DFT results

| crystal | symmetry | case | theory | result |
|---|---|---|---|---|
| tetragonal BiSi2NbO8 | I-4m2 | - | DFT-PBEsol | CBM effective mass 1.25 m0 |
| Zn5S4Se | Imm2 | - | SevenNet-0+D3(BJ) (machine-learned potential) | bulk modulus 74 GPa |
| Cs2Te | Fm-3m | - | r²SCAN+D4 | Voigt-Reuss-Hill Poisson ratio ν_VRH 0.355; longitudinal wave velocity of the polycrystalline aggregate 2.185 km s⁻¹; S-wave velocity of the polycrystalline material 1.036 km s⁻¹; θ_D^el 88.92 K |
| CdHgZn2S4 | P3m1 | - | optB88-vdW+U | CBM effective mass 0.11 m0 |
| hexagonal ScTaMn4 | P-6m2 | (0001) plane strained biaxially by +2.4% | DFT-PBEsol | mean atomic volume 13.2 Å^3/atom |
| tetragonal In4P2AsSb | P-4m2 | (001) plane strained biaxially by -0.75% | MACE-MPA-0 (machine-learned potential) | E(ε) − E(0) 0.625 meV per atom; average of the two in-plane principal stresses (tension taken as positive) -0.453 GPa |
| monoclinic Mo2S3Se | P21/m | +1.5% [010] uniaxial strain, lateral dimensions fixed | PBE0@PBE | computed minimum vertical band gap 2.521 eV |
| triclinic ZrHfTi2O8 | P-1 | - | DFT-PBE | computed minimum vertical band gap 2.121 eV |
| rhombohedral Na2TiMoO6 | R3 | (0001) plane strained biaxially by +1.5% | rSCAN | computed bandgap energy 2.37 eV |
| monoclinic B6N5As | Cm | - | AM05 | hole effective mass (harmonic mean over directions) 0.293 m0 |
| rhombohedral IrAgCd4Ga2 | R3m | - | optB88-vdW | average DOS within approximately ±0.2 eV of the Fermi level 0.422 states/eV per atom |
| TaTiV2O8 | Cm | -3% biaxial strain in the (001) plane | r²SCAN+D3(BJ) | net magnetization 0.25 μB/atom |